First-principles data

Task: estimate the PBEsol ΔSCF on r2SCAN+rVV10 geometries result for a surface Zr atom (bonded to 6 O, and to Cl of the adsorbate; 1.6 Å below the adsorbate-free surface's top heavy atom) beside the adsorbed product of the step O-H* + O-HfCl3* → (O)2HfCl2* + HCl (earlier: HfCl4 binds at O-H and loses Cl as HCl) on hydroxylated monoclinic ZrO2(-111), with 4.5 bridging OH per nm² (coverage 0.75 per nm²) (remark: its lab check passed, but had no case like this; its calibration, in a metal, may not carry over; the product may have lower forms; less sure for a transition metal in a compound).
Answer: EB(Zr 3d5/2) (adsorbate-free surface E_vac = 0, calibrated to one experimental line) 185.53 eV